Relaxed structures from a DFT study of a Si vacancy near the interface of SiO2 on Si0.5Ge0.5(001) strained to Si

They can include metastable forms and reference structures, such as a clean host or a free molecule. Learned potentials proposed many of the starting structures, and made any amorphous part.

A periodic cell (Ge88H12O138Si177), relaxed in HSE06:
415
Lattice="10.8886 10.8886 0 -10.8886 10.8886 0 0.5626 0.159 30.5215" pbc="T T T"
O -8.023 8.157 0.15
O 2.862 8.158 0.142
O -2.523 2.67 0.273
O -2.512 13.553 0.278
Si 1.695 7.081 0.595
Si -6.952 9.317 0.638
Si 3.947 9.309 0.62
Si -6.47 15.047 0.638
Si 4.407 15.043 0.627
Si 1.702 17.966 0.6
Si -9.566 12.112 0.704
Si 1.326 12.102 0.708
Si -1.739 19.997 0.747
Si -3.383 7.336 0.782
Si -1.745 9.099 0.754
Si -3.596 12.417 0.78
Si 7.282 12.423 0.774
Si -3.373 18.227 0.778
Si -1.457 3.783 0.862
Si -1.437 14.662 0.857
Si 2.815 5.401 1.875
Ge 5.625 8.215 1.942
Si 2.821 16.288 1.879
Si -2.587 5.488 2.03
Ge -5.267 8.217 1.952
Ge 0.134 8.222 1.974
Si -8.088 10.861 2.018
Si 2.818 10.86 2.005
Ge 5.706 13.672 2.047
Si -2.571 16.374 2.017
Ge 0.136 19.11 1.968
Si -2.592 10.812 2.135
Si 8.285 10.816 2.124
Ge -5.171 13.671 2.055
Ge 0.107 2.62 2.17
Ge 0.127 13.509 2.173
Ge -6.68 6.761 3.324
Ge 4.209 6.767 3.318
Si 1.539 4.073 3.382
Ge -1.178 6.788 3.444
Si -9.403 9.534 3.438
Si 1.495 9.542 3.431
Ge -6.679 12.27 3.365
Ge 4.206 12.273 3.363
Si 1.552 14.959 3.388
Ge -1.172 17.675 3.44
Si -3.89 4.143 3.48
Si -4.003 9.542 3.485
Si 6.879 9.545 3.477
Si -3.869 15.034 3.477
Ge -1.248 12.153 3.569
Ge 9.619 12.154 3.566
Ge 0.176 5.382 4.845
Si -8.02 8.161 4.758
Si -2.587 8.185 4.811
Si 2.873 8.172 4.756
Si -8.01 13.647 4.794
Si 2.883 13.644 4.808
Ge -5.327 16.319 4.832
Ge 0.188 16.268 4.839
Ge 5.546 16.307 4.848
Si -2.59 19.075 4.796
Si -2.585 2.754 4.862
Ge 0.161 10.802 4.939
Ge -5.354 10.888 4.864
Ge 5.527 10.894 4.859
Si -2.562 13.646 4.862
Ge 0.138 21.684 4.928
Si -1.234 4.063 6.246
Ge -3.921 6.804 6.231
Ge 1.565 6.801 6.214
Si -6.734 9.503 6.21
Si 4.153 9.519 6.216
Ge -9.348 12.254 6.222
Ge -3.921 12.265 6.244
Si -6.698 14.973 6.226
Ge -3.913 17.704 6.229
Ge 1.57 17.673 6.223
Si -1.274 9.484 6.275
Ge 1.557 12.259 6.253
Ge 6.946 12.267 6.252
Si -1.209 14.953 6.25
Si 4.184 14.961 6.261
Si -1.291 20.367 6.273
Si -2.591 5.39 7.627
Si 2.872 5.418 7.64
Ge -5.327 8.196 7.631
Ge 0.145 8.158 7.641
Ge 5.572 8.223 7.625
Si -8.052 10.834 7.617
Si 8.267 10.85 7.647
Ge -5.306 13.654 7.634
Si -2.565 16.292 7.613
Ge 0.131 19.027 7.626
Ge 0.139 2.729 7.65
Si 2.853 10.842 7.66
Si -2.594 10.857 7.653
Ge 0.159 13.631 7.681
Ge 5.573 13.639 7.678
Si 2.861 16.294 7.677
Si 1.537 4.068 9.024
Ge -1.253 6.764 9.028
Ge 4.197 6.827 9.042
Si -3.943 9.525 9.038
Ge -6.712 12.24 8.985
Ge 9.601 12.235 9.047
Si -3.886 14.971 9.019
Si 1.5 20.382 9.011
Si 1.509 9.508 9.056
Si 6.939 9.535 9.073
Ge -1.257 12.238 9.076
Ge 4.191 12.225 9.069
Si 1.535 14.961 9.098
Si 6.98 14.966 9.069
Ge -1.247 17.652 9.055
Ge 4.195 17.693 9.08
Ge 0.138 5.371 10.429
Si -2.603 8.158 10.403
Si 8.287 8.163 10.426
Ge -5.346 10.874 10.412
Si -8.014 13.62 10.406
Ge -5.249 16.331 10.395
Ge 0.095 21.687 10.403
Si 2.85 8.195 10.473
Ge 0.132 10.832 10.48
Ge 5.563 10.86 10.518
Si -2.599 13.643 10.472
Si 2.886 13.621 10.485
Si 8.288 13.621 10.491
Ge 0.122 16.275 10.504
Ge 5.606 16.301 10.483
Si 2.821 19.088 10.459
Ge -9.377 12.193 11.741
Si -6.632 14.984 11.738
Ge 1.518 6.752 11.839
Si -1.31 9.477 11.818
Si 9.596 9.484 11.829
Si -6.741 9.579 11.825
Ge -3.988 12.259 11.839
Si -1.232 4.066 11.864
Ge -3.89 6.812 11.89
Si 4.157 9.527 11.917
Ge 1.557 12.218 11.874
Ge 6.938 12.27 11.944
Si -1.278 14.953 11.919
Si 4.233 14.955 11.89
Ge -3.897 17.683 11.88
Ge 1.522 17.681 11.898
Ge 0.194 2.687 13.187
Si 2.938 5.361 13.166
Ge 0.068 8.117 13.203
Ge -5.343 8.257 13.19
Si -2.7 10.794 13.175
Si -8.083 10.899 13.248
Si -2.541 5.398 13.288
Ge 5.569 8.171 13.271
Si 8.276 10.796 13.251
Ge 0.154 13.595 13.257
Ge -5.363 13.683 13.262
Si -2.617 16.29 13.346
Si 2.908 16.29 13.272
Ge 0.053 19.041 13.271
Si 2.849 10.866 13.365
Ge 5.571 13.681 13.422
Si 1.87 3.771 14.486
Ge -1.309 12.122 14.5
Si 1.433 9.427 14.596
Ge 9.695 12.151 14.567
Ge -7.057 12.594 14.625
Si 1.575 14.935 14.639
Ge 4.249 17.744 14.632
Si 1.464 20.393 14.601
Ge -1.195 6.728 14.736
Ge 4.211 6.733 14.659
Si 6.925 9.504 14.689
Si -4.093 9.619 14.667
Si -3.99 14.977 14.75
Si 7.064 15.027 14.782
Ge -1.283 17.666 14.778
Ge 4.162 12.272 14.853
Ge 0.46 5.229 15.924
Si -0.005 10.711 15.889
Si -2.563 13.536 15.93
Si 2.811 8.138 15.976
Si 8.477 13.572 16.023
Si 2.789 19.063 15.985
Si 0.207 21.754 16.001
Ge -5.078 5.716 16.114
Si -2.679 8.233 16.05
Si 8.207 8.178 16.141
Ge -5.532 11.104 16.1
Ge 0.225 16.251 16.063
Ge 5.425 5.322 16.248
Ge 5.646 10.879 16.181
Si 2.983 13.87 16.23
O 1.031 11.764 16.592
O -9.581 11.921 16.666
Si -0.63 3.629 17.25
Si -0.865 14.496 17.213
Si -3.71 12.098 17.35
Si 4.216 15.484 17.339
Si 1.787 6.571 17.367
Si -6.966 9.649 17.372
Si 3.992 9.591 17.352
Si -1.571 9.777 17.357
Si 9.466 9.76 17.384
Si 7.353 12.063 17.419
Si 1.804 17.446 17.378
Ge 6.776 6.99 17.74
Si 0.75 12.896 17.716
O 2.24 13.549 17.71
Si 1.179 2.235 17.76
O 2.646 3.016 17.804
Si 3.746 4.259 17.794
Ge -3.982 7.198 17.78
O -2.668 10.918 17.826
O 8.446 10.94 17.915
O 3.056 16.519 17.888
H 3.058 10.552 18.001
O 2.888 5.607 18.118
H -7.938 10.476 18.136
O 0.94 7.305 18.537
H -1.045 4.169 18.557
O 5.014 14.847 18.606
H -1.316 14.914 18.552
O -1.063 9.018 18.722
O -4.207 12.944 18.652
O 6.806 12.89 18.714
O 1.062 18.039 18.697
O -0.873 19.853 18.706
Si 5.305 8.498 18.892
Si -5.572 8.599 18.889
O -6.038 14.852 18.939
O 0.723 1.456 19.12
O 0.269 12.12 19.05
O -3.331 4.465 19.366
Si -0.346 7.726 19.398
Si 6.324 14.292 19.359
O -1.363 17.318 19.446
Si -0.277 18.533 19.44
O -1.337 6.441 19.458
Si -4.63 14.258 19.481
O -3.414 15.331 19.479
Si -2.903 6.021 19.64
O 5.97 9.786 19.689
Si -2.934 16.889 19.66
O -5.003 9.881 19.762
O -6.156 7.556 20.025
O 4.711 7.533 20.084
Si 0.204 1.28 20.637
Si 0.023 12.13 20.641
O 0.157 8.166 20.869
O 9.476 12.078 20.897
O 5.852 14.026 20.864
O 0.165 18.998 20.923
O -1.559 12.068 21.025
O -4.945 13.839 20.991
O -3.146 6.282 21.236
Si 5.716 10.411 21.166
O -10.091 10.748 21.169
O 0.705 10.783 21.241
O 4.714 11.674 21.221
O 0.677 13.487 21.183
Si -5.254 10.38 21.286
O -3.15 17.203 21.252
O 0.72 2.592 21.392
O -6.267 11.625 21.436
O 3.271 13.82 21.513
Si -6.319 7.64 21.638
O -7.565 13.869 21.579
Si 4.597 7.708 21.693
O 7.136 10.936 21.697
Si 4.743 13.218 21.709
Si -6.141 13.183 21.848
Si 0.104 20.33 21.838
Si 0.055 9.435 21.865
O -3.839 10.862 21.867
O 1.609 15.829 21.917
O 1.666 4.981 21.975
Si 8.681 11.191 22.016
O 3.047 18.131 21.99
O 3.079 7.322 22.094
O -5.922 9.145 22.096
O 5.027 9.232 22.055
O -1.519 9.706 22.143
O 9.425 9.759 22.092
Si -2.289 11.128 22.137
Si 1.802 14.212 22.073
Si 1.87 3.369 22.191
O -5.364 6.622 22.438
O 5.557 6.713 22.515
Si -3.866 6.082 22.675
Si -3.847 17.007 22.703
Si 2.336 16.948 22.828
Si 2.384 6.102 22.893
O -3.887 4.532 23.152
O 5.244 13.379 23.241
O -3.902 15.451 23.166
O 0.828 20.056 23.246
O 0.801 9.13 23.253
O -5.665 13.41 23.377
O 8.756 11.901 23.461
O -2.147 11.831 23.575
O 1.55 13.685 23.574
O 3.477 16.133 23.63
O 1.676 2.876 23.707
O 3.531 5.274 23.676
O -3.178 6.949 23.861
O 1.337 17.583 23.918
O -3.117 17.847 23.877
O 1.374 6.696 23.995
Si 6.217 14.355 24.093
Si -4.651 14.404 24.157
H 1.983 14.107 24.319
H 2.115 3.325 24.434
Si 0.699 18.973 24.432
Si 0.672 8.071 24.461
O -0.864 7.746 24.743
O -0.833 18.69 24.773
Si 8.152 12.098 24.94
O 7.226 13.423 24.937
Si -2.775 12.1 25.028
O -3.624 13.475 24.982
Si 3.977 5.148 25.21
Si -2.3 7.22 25.194
O 5.332 15.193 25.157
O -5.498 15.274 25.226
Si 3.934 15.987 25.158
Si -2.254 18.12 25.216
O 7.286 10.786 25.388
O -3.696 10.825 25.458
O 1.427 19.532 25.74
O 1.346 8.662 25.784
O 2.746 15.1 25.823
O 4.094 17.436 25.835
O 2.8 4.25 25.879
O 4.099 6.61 25.856
O 9.401 12.35 25.934
O -2.15 5.825 26.016
O -1.537 12.32 26.041
O -2.09 16.717 26.023
O -2.925 8.377 26.15
O 7.979 8.356 26.187
O -5.438 8.827 26.22
O 5.477 8.867 26.23
Si -3.998 9.558 26.43
Si 6.934 9.573 26.413
H -8.017 10.608 26.406
H 2.815 10.639 26.355
O 0.817 2.689 26.679
O 0.785 13.561 26.683
Si -6.318 7.648 26.92
Si 4.582 7.706 26.939
Si -8.713 9.43 26.933
Si 2.148 9.467 26.932
Si -0.689 2.23 27.102
Si 2.057 14.448 27.127
Si 2.084 3.564 27.154
Si -0.709 13.122 27.162
O -1.494 3.602 27.449
Si -1.88 5.182 27.477
O -7.621 8.376 27.549
O 3.271 8.444 27.54
O -1.499 14.506 27.496
Si -1.877 16.088 27.498
O 3.163 13.515 27.836
O -3.968 10.163 27.94
O 6.959 10.219 27.905
O -7.708 13.503 27.855
O 5.34 15.046 27.925
O -5.561 15.072 27.942
O -5.44 6.836 28.023
O 1.095 20.808 28.038
O 5.431 6.873 28.052
O 1.105 9.966 28.066
O 1.646 15.648 28.112
O 1.665 4.743 28.159
O -0.653 6.016 28.161
O -0.667 16.922 28.209
O -3.238 5.353 28.332
O 10.357 12.044 28.314
O -5.445 12.368 28.284
O 5.406 12.354 28.282
O -3.255 16.277 28.314
O -0.524 12.076 28.392
Si -6.266 13.733 28.54
Si 4.602 13.729 28.528
Si 6.067 16.34 28.599
Si -4.833 16.37 28.609
Si 11.034 10.756 29.045
Si -4.701 11.122 29.017
Si 6.189 11.127 29
Si 0.601 5.532 29.073
Si 0.138 10.761 29.086
Si 0.609 16.415 29.075
O -0.968 9.738 29.697
O 9.932 9.752 29.694
O 1.419 6.725 29.793
O -5.778 10.232 29.84
O 5.137 10.198 29.813
O 1.438 17.597 29.798
H -3.108 7.246 29.875
H -3.1 18.142 29.871
O -3.608 11.781 29.999
O 7.265 11.801 29.988
O -0.006 4.506 30.147
O -6.437 14.049 30.117
O 4.42 14.056 30.104
O 0.03 15.365 30.142
H 2.481 13.134 30.22
O -5.089 16.286 30.214
O 5.795 16.272 30.201
H 2.512 2.289 30.27
O -9.909 11.243 30.334
O 0.949 11.206 30.405

A periodic cell (Ge88H12O138Si177, charge -1, net moment 1 μB), relaxed in HSE06:
415
Lattice="10.8886 10.8886 0 -10.8886 10.8886 0 0.5626 0.159 30.5215" pbc="T T T"
O -8.024 8.159 0.145
O 2.863 8.157 0.14
O -2.521 2.668 0.27
O -2.514 13.554 0.275
Si 1.696 7.08 0.597
Si -6.952 9.316 0.638
Si 3.947 9.308 0.621
Si -6.467 15.047 0.638
Si 4.407 15.042 0.627
Si 1.702 17.967 0.599
Si -9.564 12.111 0.704
Si 1.326 12.104 0.711
Si -1.737 19.997 0.749
Si -3.382 7.336 0.783
Si -1.744 9.1 0.756
Si -3.598 12.418 0.781
Si 7.283 12.421 0.774
Si -3.373 18.228 0.778
Si -1.456 3.78 0.862
Si -1.442 14.664 0.858
Si 2.817 5.4 1.876
Ge 5.625 8.214 1.944
Si 2.82 16.289 1.877
Si -2.585 5.486 2.03
Ge -5.267 8.218 1.952
Ge 0.135 8.221 1.976
Si -8.087 10.861 2.018
Si 2.818 10.86 2.006
Ge 5.707 13.67 2.046
Si -2.572 16.375 2.02
Ge 0.137 19.11 1.97
Si -2.593 10.813 2.135
Si 8.287 10.816 2.125
Ge -5.171 13.67 2.057
Ge 0.108 2.617 2.17
Ge 0.123 13.511 2.173
Ge -6.681 6.762 3.325
Ge 4.21 6.766 3.321
Si 1.54 4.071 3.383
Ge -1.177 6.786 3.445
Si -9.402 9.535 3.44
Si 1.496 9.542 3.433
Ge -6.68 12.27 3.368
Ge 4.21 12.27 3.364
Si 1.549 14.963 3.387
Ge -1.173 17.677 3.442
Si -3.889 4.142 3.48
Si -4.004 9.544 3.485
Si 6.88 9.545 3.479
Si -3.87 15.035 3.48
Ge -1.25 12.154 3.571
Ge 9.621 12.152 3.569
Ge 0.178 5.38 4.847
Si -8.021 8.163 4.761
Si -2.588 8.185 4.809
Si 2.874 8.171 4.758
Si -8.011 13.647 4.798
Si 2.883 13.646 4.8
Ge -5.328 16.318 4.837
Ge 0.186 16.271 4.844
Ge 5.547 16.308 4.846
Si -2.59 19.076 4.801
Si -2.584 2.754 4.864
Ge 0.161 10.803 4.938
Ge -5.355 10.888 4.868
Ge 5.531 10.892 4.863
Si -2.565 13.647 4.865
Ge 0.14 21.685 4.933
Si -1.231 4.06 6.249
Ge -3.921 6.805 6.23
Ge 1.567 6.799 6.218
Si -6.735 9.504 6.215
Si 4.156 9.516 6.219
Ge -9.347 12.255 6.23
Ge -3.924 12.268 6.25
Ge 1.558 12.264 6.246
Si -6.699 14.972 6.233
Ge -3.913 17.705 6.234
Ge 1.567 17.679 6.229
Si -1.275 9.484 6.273
Ge 6.951 12.266 6.257
Si -1.213 14.955 6.255
Si 4.181 14.959 6.254
Si -1.289 20.367 6.278
Si -2.59 5.391 7.625
Si 2.871 5.416 7.648
Ge -5.326 8.196 7.631
Ge 0.143 8.158 7.64
Ge 5.572 8.217 7.633
Si -8.049 10.837 7.627
Ge -5.31 13.653 7.645
Si -2.571 16.292 7.622
Ge 0.132 19.035 7.638
Ge 0.141 2.731 7.659
Si 2.854 10.848 7.651
Si -2.594 10.856 7.652
Si 8.276 10.852 7.658
Ge 0.16 13.631 7.677
Ge 5.57 13.64 7.673
Si 2.861 16.291 7.672
Si 1.538 4.067 9.037
Ge -1.253 6.761 9.029
Si -3.944 9.527 9.039
Si 1.51 9.518 9.042
Ge -6.714 12.24 9.003
Si -3.895 14.973 9.033
Si 1.5 20.392 9.027
Ge 4.199 6.82 9.054
Si 6.943 9.534 9.076
Ge -1.256 12.241 9.071
Ge 4.192 12.225 9.066
Ge 9.613 12.234 9.065
Si 1.535 14.962 9.095
Si 6.978 14.965 9.061
Ge -1.247 17.651 9.059
Ge 4.193 17.689 9.074
Si 2.873 2.733 10.427
Ge 0.136 5.375 10.435
Si -2.603 8.158 10.4
Si 8.289 8.163 10.432
Ge -5.341 10.871 10.422
Ge -5.269 16.312 10.427
Ge 0.12 21.709 10.442
Si 2.844 8.207 10.459
Ge 0.133 10.833 10.471
Ge 5.567 10.862 10.517
Si -2.6 13.637 10.471
Si 2.885 13.621 10.482
Si 8.288 13.63 10.488
Ge 0.124 16.273 10.506
Ge 5.607 16.299 10.476
Si 2.828 19.084 10.457
Ge 1.521 6.772 11.828
Si -1.306 9.481 11.811
Si 9.603 9.485 11.832
Si -6.747 9.574 11.828
Ge -9.35 12.208 11.804
Ge -3.989 12.269 11.846
Si -6.649 14.968 11.79
Si -1.234 4.065 11.868
Ge -3.892 6.808 11.884
Si 4.158 9.528 11.909
Ge 1.555 12.218 11.869
Ge 6.943 12.272 11.941
Si -1.28 14.949 11.916
Si 4.234 14.954 11.885
Ge -3.9 17.68 11.882
Ge 1.524 17.682 11.896
Ge 0.206 2.734 13.215
Si 2.887 5.368 13.178
Ge 0.058 8.117 13.198
Ge -5.338 8.254 13.184
Si -2.697 10.79 13.166
Si -2.541 5.41 13.286
Ge 5.563 8.169 13.269
Si 8.282 10.799 13.251
Si -8.016 10.912 13.288
Ge -5.394 13.622 13.299
Ge 0.15 13.59 13.257
Si -2.621 16.282 13.345
Si 2.911 16.289 13.269
Ge 0.061 19.044 13.276
Si 2.85 10.865 13.357
Ge 5.573 13.682 13.416
Ge -1.311 12.115 14.501
Si 1.801 3.87 14.572
Ge 4.195 6.731 14.647
Si 1.434 9.424 14.586
Ge 9.704 12.16 14.557
Si 1.574 14.934 14.632
Ge 4.252 17.745 14.629
Si 1.485 20.399 14.591
Ge -1.233 6.767 14.749
Si 6.923 9.505 14.68
Si -4.064 9.591 14.666
Si -3.998 14.955 14.732
Ge 4.163 12.271 14.845
Ge -7.03 12.56 14.772
Si 7.067 15.028 14.775
Ge -1.283 17.661 14.771
Ge 0.383 5.311 15.913
Si 0.002 10.705 15.885
Si -2.571 13.528 15.93
Si 2.808 8.14 15.976
Si -2.681 8.245 16.048
Si 8.479 13.572 16.016
Si 2.792 19.062 15.985
Si 0.206 21.746 15.989
Ge -5.075 5.713 16.11
Si 8.2 8.171 16.131
Ge -5.456 11.033 16.068
Ge 0.225 16.248 16.059
Ge 5.411 5.304 16.221
Ge 5.647 10.879 16.177
Si 2.984 13.87 16.222
O 1.038 11.759 16.59
O -9.598 11.899 16.688
Si -0.635 3.656 17.231
Si -0.867 14.489 17.204
Si 3.992 9.592 17.348
Si -3.698 12.067 17.349
Si 4.217 15.482 17.332
Si 1.763 6.577 17.361
Si -6.926 9.635 17.355
Si -1.558 9.774 17.362
Si 9.461 9.754 17.366
Si 7.357 12.065 17.409
Si 1.807 17.443 17.371
Si 1.166 2.246 17.742
Ge 6.761 6.976 17.719
Si 0.752 12.895 17.708
O 2.242 13.548 17.703
O 2.639 2.997 17.831
Si 3.729 4.244 17.761
Ge -3.974 7.193 17.772
O -2.611 10.94 17.864
O 8.444 10.935 17.906
O 3.056 16.512 17.888
H 3.069 10.553 18.012
O 2.868 5.592 18.077
H -7.882 10.498 18.099
H -1.307 14.909 18.547
H -1.067 4.128 18.561
O 0.973 7.31 18.577
O -4.223 12.928 18.637
O 5.014 14.841 18.601
O -1.046 9.007 18.724
O 6.809 12.885 18.712
O 1.057 18.028 18.692
O -0.879 19.845 18.691
Si 5.306 8.491 18.881
Si -5.567 8.582 18.888
O -6.045 14.855 18.911
O 0.68 1.491 19.113
O 0.282 12.123 19.051
O -3.332 4.462 19.373
Si -0.334 7.718 19.407
Si 6.325 14.288 19.352
O -1.374 17.31 19.434
Si -0.287 18.524 19.423
O -1.326 6.433 19.466
Si -4.645 14.25 19.453
O -3.422 15.32 19.465
Si -2.897 6.018 19.632
Si -2.946 16.88 19.638
O 5.972 9.776 19.691
O -4.993 9.862 19.767
O -6.144 7.54 20.033
O 4.711 7.527 20.077
Si 0.179 1.286 20.625
Si 0.022 12.128 20.636
O 0.148 8.159 20.889
O 9.452 12.081 20.897
O 5.848 14.02 20.858
O 0.15 18.991 20.911
O -1.562 12.066 21.02
O -4.963 13.84 20.969
O -10.115 10.747 21.144
O -3.149 6.283 21.23
Si 5.705 10.404 21.162
O 0.7 10.781 21.242
O 4.704 11.67 21.215
O 0.669 13.484 21.191
O -3.16 17.194 21.235
Si -5.254 10.373 21.281
O 0.7 2.58 21.411
O -6.27 11.617 21.429
O 3.266 13.818 21.514
Si -6.314 7.636 21.641
O -7.58 13.854 21.577
Si 4.591 7.702 21.682
O 7.118 10.934 21.709
Si 4.739 13.213 21.701
Si -6.149 13.178 21.831
Si 0.088 20.328 21.817
Si 0.05 9.436 21.87
O -3.844 10.864 21.87
O 1.605 15.829 21.914
O 1.656 4.97 21.978
Si 8.667 11.186 22.014
O 3.049 18.13 21.993
O 3.074 7.312 22.083
O -5.921 9.141 22.1
O 5.011 9.229 22.05
O 9.409 9.754 22.081
Si -2.292 11.131 22.133
Si 1.798 14.211 22.073
Si 1.859 3.357 22.192
O -1.523 9.71 22.153
O -5.364 6.619 22.452
O 5.554 6.713 22.513
Si -3.863 6.079 22.669
Si -3.85 17.003 22.688
Si 2.332 16.949 22.823
Si 2.377 6.096 22.885
O -3.885 4.528 23.148
O 5.242 13.375 23.234
O -3.905 15.449 23.158
O 0.816 20.058 23.226
O 0.799 9.139 23.261
O -5.668 13.408 23.361
O 8.754 11.891 23.462
O -2.15 11.84 23.569
O 1.548 13.69 23.577
O 3.468 16.129 23.629
O 1.676 2.871 23.714
O 3.525 5.275 23.673
O -3.171 6.943 23.857
O 1.332 17.587 23.912
O -3.111 17.84 23.863
O 1.37 6.697 23.988
Si -4.657 14.4 24.145
Si 6.215 14.351 24.085
H 1.986 14.115 24.319
H 2.121 3.324 24.433
Si 0.695 18.981 24.416
Si 0.672 8.071 24.459
O -0.863 7.748 24.749
O -0.835 18.696 24.772
Si 8.149 12.095 24.938
O 7.223 13.42 24.932
Si -2.777 12.103 25.021
O -3.633 13.473 24.978
O 5.329 15.189 25.149
Si 3.975 5.147 25.204
Si -2.299 7.218 25.191
O -5.502 15.27 25.217
Si 3.934 15.986 25.154
Si -2.256 18.118 25.204
O 7.283 10.785 25.391
O -3.694 10.824 25.455
O 1.43 19.547 25.719
O 1.351 8.655 25.785
O 2.747 15.104 25.827
O 4.099 17.436 25.827
O 2.799 4.251 25.878
O 4.099 6.607 25.855
O 9.398 12.352 25.933
O -2.147 5.824 26.017
O -1.54 12.324 26.035
O -2.088 16.716 26.015
O -2.93 8.373 26.147
O 7.972 8.351 26.177
O -5.44 8.83 26.221
O 5.473 8.867 26.23
Si -3.999 9.559 26.428
Si 6.931 9.57 26.412
H -8.013 10.612 26.41
H 2.817 10.634 26.356
O 0.816 2.689 26.681
O 0.787 13.56 26.683
Si -6.32 7.648 26.915
Si 4.58 7.703 26.939
Si -8.715 9.432 26.923
Si 2.148 9.463 26.933
Si -0.691 2.23 27.101
Si 2.059 14.446 27.128
Si 2.083 3.565 27.154
Si -0.709 13.122 27.158
O -1.496 3.602 27.45
Si -1.881 5.182 27.477
O -7.629 8.371 27.538
O 3.27 8.439 27.543
O -1.498 14.507 27.49
Si -1.875 16.089 27.491
O 3.166 13.511 27.833
O -3.967 10.164 27.938
O 6.959 10.212 27.905
O -7.708 13.505 27.854
O 5.341 15.044 27.922
O -5.557 15.07 27.938
O -5.445 6.834 28.02
O 1.088 20.805 28.026
O 5.431 6.871 28.05
O 1.103 9.965 28.064
O 1.648 15.642 28.118
O 1.664 4.746 28.156
O -0.654 6.016 28.164
O -0.662 16.922 28.199
O -3.24 5.355 28.329
O 10.355 12.042 28.31
O -5.447 12.366 28.28
O 5.41 12.351 28.28
O -3.253 16.28 28.307
O -0.527 12.074 28.386
Si -6.264 13.733 28.538
Si 4.605 13.727 28.527
Si 6.065 16.34 28.597
Si -4.83 16.369 28.606
Si 11.036 10.754 29.041
Si -4.702 11.122 29.016
Si 6.191 11.124 29
Si 0.601 5.531 29.075
Si 0.138 10.762 29.085
Si 0.609 16.415 29.075
O -0.966 9.739 29.697
O 9.935 9.753 29.694
O 1.419 6.724 29.794
O -5.778 10.231 29.837
O 5.137 10.197 29.812
O 1.437 17.599 29.795
H -3.106 7.247 29.876
H -3.098 18.143 29.871
O -3.61 11.784 29.996
O 7.268 11.798 29.986
O -0.004 4.502 30.144
O -6.434 14.05 30.114
O 4.423 14.055 30.101
O 0.022 15.37 30.14
H 2.483 13.137 30.225
O -5.085 16.283 30.211
O 5.793 16.272 30.199
H 2.515 2.294 30.275
O -9.898 11.244 30.321
O 0.952 11.211 30.399
